With HSE06 on r2SCAN+rVV10 geometries, we obtain for a free-standing (110) film of 4 cation layers cut from rutile (P42/mnm) TiO2 (2×1 cell, with 1 × (O replaced by 2 F) on each face per 38 Å² cell) (remark: not checked against measurements; the k-mesh can miss a band edge) a mean IE of the two faces of 9.10 eV, a depth of the conduction band minimum below the vacuum level, averaged over both faces of 5.44 eV and a calculated energy band gap (counting any surface states) of 3.66 eV.
Calculations on an O atom (bonded to 1 Si at 1.61 Å and 1 Hf at 1.94 Å with an angle of 135°; 2.8 Å from the defect's centre; 0.4 Å into the amorphous SiO2 from the interface) at an O vacancy (charge 0; 0.3 Å into the amorphous HfO2 from the interface) in a stack of a-HfO2 on a-SiO2 with PBEsol ΔSCF on HSE06 geometries (remark: atoms' shifts narrowly missed their lab check; one small model of the interface) yield a XPS binding-energy shift of O 1s from the same atom's defect-free value of -0.14 eV, an initial-state term of ΔE_B(O 1s) relative to the same atom in the defect-free model of 0.03 eV and a final-state (screening) contribution to the O 1s binding energy shift relative to the same atom in the defect-free structure of -0.17 eV.
With GGA-PBEsol, we obtain for rutile-type TiO2 with 2 substitutional Al on the Ti sublattice and 1 vacancy on the O sublattice per 16-formula-unit cell (lowest arrangement found, (110) film strained 50% of the way to the lattice of MoO2, space group Cm, the ideal rutile cell's axes a ≤ b, single domain at 0 K and fixed strain) (remark: the same calculation in r2SCAN+rVV10 missed its lab check; the rutile cell can't hold a distortion that may lower it; for one orientation of the dopants; the cell is polar, so this may be a frozen ferroelectric's response; r2SCAN+rVV10 missed a lab check of how strain shifts anatase's soft mode; undoped rutile TiO2 comes out much too soft) an out-of-plane induced polarization at 1 MV/cm (softer sense) of 6.05 μC cm⁻² and an ESD (1 MV/cm, field normal to film, softer sense) of 2.93 J/cm³.
Calculations on Zr on B's site in zinc-blende BP (F-43m) (in the growth that favours it most, with chemical potentials relative to the elements of -2.99 eV for Zr and -0.83 eV for B) with r2SCAN with HSE06 band edges (remark: not converged with the cell's size; not checked against measurements) yield an E_f(q = +1, E_F = E_VBM) of 5.80 eV, an E_f(q = 0, E_F = E_VBM) of 7.52 eV, an E_f(q = -1, E_F = E_VBM) of 9.69 eV and a formation energy ΔE_f with the Fermi level at the center of the bandgap of 6.78 eV.
Calculations on gaseous MoCl3(PMe3)⁺ (triplet, cation of: trichloro(trimethylphosphine)molybdenum) with PBE0-D3(BJ)//ωB97X-D3(BJ) (remark: the singlet is spin-contaminated, so the true gap is probably about twice this) yield an electronic energy difference (singlet minus triplet) of 0.35 eV.
Calculations on the etch step (*NH)(*O)SiF2 + HF(g) + HF(g) → (*O)SiF3···*NH2 + HF(g) (HF adding across the Si-N back bond, with a second HF as the proton's relay; once the site has reacted with 1 HF) on a-Si2N2O with coverages of 1.7 nm⁻² for NH2, 3.4 nm⁻² for OH and 3.4 nm⁻² for NH (before the step, the reacting Si has bonded neighbors F at 1.58 and 1.60 Å, O at 1.62 Å and N at 1.68 Å, simulation cell area 1.18 nm²) with r2SCAN+rVV10 (remark: one patch of a glass that a learned potential made; one site of one small amorphous model; the surface is metastable, as it has a lower form) yield a vacuum-referenced highest occupied eigenvalue of the slab prior to the step of -5.51 eV, a lowest unoccupied orbital energy of the initial slab on the absolute vacuum scale of -1.11 eV, a difference in outward supercell dipole between the transition state and the starting surface (TS minus surface) of -0.72 e Å and a transition-state Hirshfeld charge of the reacting silicon atom of 0.54 e.
Calculations on an O atom (bonded to 1 Ga and 2 Zn; 3.18 Å from the defect) at an O vacancy holding one H (charge -1; as H on metal; the missing O was bonded to 3 Ga; nearest metals Ga at 1.4 Å, In at 2.1 Å, Zn at 2.4 Å, Ga at 3.3 Å and Ga at 3.4 Å) in non-crystalline In–Ga–Zn oxide with [In]:[Ga]:[Zn] = 1:3:2 with HSE06 on r2SCAN geometries (remark: such values missed their lab check; a learned potential made the glass; metals trap two of the electrons, and in HSE06 such forms are almost never as stable as charge +1) yield a C_Q(¹⁷O) of 5.93 MHz.
With r2SCAN with semicore states, we obtain for an O atom (bonded to 2 In and 1 Ga at 1.84 to 2.26 Å) in non-crystalline In–Ga–Zn oxide with [In]:[Ga]:[Zn] = 1:2:1 (no defects, quench #2) (remark: such values missed their lab check; a learned potential made the glass; the sign means little, as η is near 1) a C_Q(¹⁷O) of -3.92 MHz.
With PBEsol (partly with r2SCAN force constants) + T-matrix, we obtain for Na on C's site in 3C-SiC (F-43m) (charge +3, Na relaxed off the site) (remark: not checked against measurements; the defect's scattering is probably a little low; a weak resonance can come from the cell's size; from a small supercell, whose images affect the defect strongly; rough, as a distortion around the defect is nearly unstable) a ν_res for phonon scattering of 2.3 THz.
With rev-vdW-DF2, we obtain for Si(CH3)(OC(CF3)(CHC(CF3)(O))) adsorbed on Cu(111) (remark: this method missed its lab check) a formation energy relative to CH4(g), SiH4(g), H2O(g), HF(g) and H2(g) of 8.87 eV.
Calculations on the initial uptake of W(CO)6 with no inhibitor on clean W(110) compared with amorphous SiO2 with an OH density of 4.1 nm⁻² (precursor partial pressure 10 Pa) with transition-state theory on r2SCAN+rVV10 (no better than guessing on published processes) (remark: this method missed its lab check on sticking probabilities; first steps on ideal surfaces, not a film's selectivity; one patch of a glass that a learned potential made; the slab has a lower form; this approach missed its lab check on selectivity; uptake on W(110) may be too high) yield a log10 of the uptake rate ratio of W(110) to SiO2 at 150 °C of 12.5, a log10 of the uptake rate ratio of W(110) to SiO2 at 250 °C of 11.0 and a log10 of the uptake rate ratio of W(110) to SiO2 at 350 °C of 9.9.
With CCSD(T)//ωB97X-D3(BJ), we obtain for gaseous B(OH2) (name: aquaboron) (remark: not checked against measurements) a negative-ion vertical detachment energy (ion made up of loosely held fragments) of 2.65 eV.